Computed values

formula	symmetry	case	functional	remark	result
BNaO₈S₂	No. 13	vacant boron site (Va_B)	r2SCAN with HSE06 band edges	further charges may be stable	unpaired electron count at charge +1 2; unpaired electron count at charge 0 1; unpaired electron count at charge -2 1; unpaired electron count at charge -3 0.00
B-tantalum(V) oxide	No. 15	rhenium substitutional on tantalum (Re_Ta)	r2SCAN with HSE06 band edges	-	unpaired electron count at charge +2 0.00; unpaired electron count at charge +1 1; unpaired electron count at charge 0 2; unpaired electron count at charge -1 3; unpaired electron count at charge -2 2; unpaired electron count at charge -3 1
sodalite-type Mg₄N₁₂P₆S	-	arsenic substitutional on sulfur (As_S)	r2SCAN with HSE06 band edges	-	unpaired electron count at charge +3 0.00; unpaired electron count at charge +1 2; unpaired electron count at charge 0 1; unpaired electron count at charge -1 0.00
AcAgCaTe₃	No. 11	manganese substitutional on calcium (Mn_Ca)	r2SCAN+rVV10 with HSE06 band edges	further charges may be stable	unpaired electron count at charge 0 5
Ca₂HfO₄	No. 55	native oxygen interstitial (Oᵢ)	r2SCAN with HSE06 band edges	further charges may be stable	unpaired electron count at charge +1 1; unpaired electron count at charge 0 0.00; unpaired electron count at charge -1 1; unpaired electron count at charge -2 0.00
strontium lanthanum gallate	No. 107	vacant lanthanum site (Va_La)	r2SCAN with HSE06 band edges	-	unpaired electron count at charge +1 2; unpaired electron count at charge 0 1; unpaired electron count at charge -1 0.00; unpaired electron count at charge -2 1; unpaired electron count at charge -3 0.00
Mg₆O₈Ti	No. 225	native oxygen interstitial (Oᵢ)	r2SCAN with HSE06 band edges	-	unpaired electron count at charge +3 1; unpaired electron count at charge +2 0.00; unpaired electron count at charge +1 1; unpaired electron count at charge 0 0.00; unpaired electron count at charge -1 1; unpaired electron count at charge -2 0.00
beta-lead monoxide	No. 57	thallium substitutional on lead (Tl_Pb)	r2SCAN+rVV10 with HSE06 band edges	-	unpaired electron count at charge +1 0.00; unpaired electron count at charge 0 1; unpaired electron count at charge -1 0.00
sulvanite Cu3NbTe4	P-43m	Sb on Te's site	r2SCAN+rVV10 with HSE06 band edges	-	unpaired electron count at charge 0 1; unpaired electron count at charge -1 0.00
As₁₄Ba₃	No. 14	tellurium substitutional on arsenic (Te_As), Wyckoff 4e, x = 0.39, y = 0.56, z = 0.82	r2SCAN+rVV10 with HSE06 band edges	-	unpaired electron count at charge +1 0.00; unpaired electron count at charge 0 1; unpaired electron count at charge -1 0.00
Y(SeO3)F	P21/m	interstitial O	r2SCAN with HSE06 band edges	-	unpaired electron count at charge 0 0.00; unpaired electron count at charge -1 1; unpaired electron count at charge -2 0.00
O₈ScTe₂V	No. 14	tellurium on the scandium site (Te_Sc)	r2SCAN+rVV10 with HSE06 band edges	-	unpaired electron count at charge +3 0.00; unpaired electron count at charge +1 0.00; unpaired electron count at charge 0 1
BaZnP2O7	P-1	interstitial O	r2SCAN with HSE06 band edges	further charges may be stable	unpaired electron count at charge +1 1; unpaired electron count at charge 0 0.00; unpaired electron count at charge -2 0.00
double perovskite MoO₆Sr₂Zn	No. 87	molybdenum on the zinc site (Mo_Zn)	r2SCAN with HSE06 band edges	further charges may be stable	unpaired electron count at charge +4 0.00; unpaired electron count at charge +3 1; unpaired electron count at charge +1 3
beta-NaFeO2-type magnesium silicon nitride	-	vacant silicon site (Va_Si)	r2SCAN with HSE06 band edges	-	unpaired electron count at charge -3 1; unpaired electron count at charge -4 0.00
Mg5SeS4	I4/mmm	Al on Mg's site, site 4e at 0 0 0.2	r2SCAN with HSE06 band edges	further charges may be stable	unpaired electron count at charge +1 0.00; unpaired electron count at charge 0 1
GaS₆Y₃	No. 36	sulfur on the gallium site (S_Ga)	r2SCAN with HSE06 band edges	-	unpaired electron count at charge +3 0.00; unpaired electron count at charge +2 1; unpaired electron count at charge +1 0.00; unpaired electron count at charge 0 1; unpaired electron count at charge -1 0.00; unpaired electron count at charge -3 0.00
cubic hafnium pyrovanadate	No. 205	cobalt substitutional on hafnium (Co_Hf)	r2SCAN with HSE06 band edges	further charges may be stable	unpaired electron count at charge +2 3; unpaired electron count at charge +1 2; unpaired electron count at charge -1 0.00; unpaired electron count at charge -2 3
Li3HoSb2	P-3m1	O on Sb's site	r2SCAN with HSE06 band edges	-	unpaired electron count at charge +1 0.00; unpaired electron count at charge 0 1
β-germanium(IV) nitride	-	native germanium interstitial (Geᵢ)	r2SCAN with HSE06 band edges	further charges may be stable	unpaired electron count at charge +2 0.00; unpaired electron count at charge +1 1; unpaired electron count at charge 0 0.00
cuprous sulfide	No. 96	chromium substitutional on copper (Cr_Cu)	r2SCAN with HSE06 band edges	-	unpaired electron count at charge +1 4; unpaired electron count at charge 0 5
BaMgO₂	No. 63	chromium substitutional on magnesium (Cr_Mg)	r2SCAN with HSE06 band edges	-	unpaired electron count at charge +4 0.00; unpaired electron count at charge +3 1; unpaired electron count at charge +2 2; unpaired electron count at charge +1 3; unpaired electron count at charge 0 4; unpaired electron count at charge -1 5
CdSe₄Zn₃	No. 38	selenium on the cadmium site (Se_Cd)	r2SCAN+rVV10 with HSE06 band edges	further charges may be stable	unpaired electron count at charge +2 0.00; unpaired electron count at charge +1 1; unpaired electron count at charge 0 0.00; unpaired electron count at charge -2 0.00
rock-salt barium selenide	No. 225	native selenium interstitial (Seᵢ)	r2SCAN+rVV10 with HSE06 band edges	-	unpaired electron count at charge +2 0.00; unpaired electron count at charge +1 1; unpaired electron count at charge 0 0.00; unpaired electron count at charge -2 0.00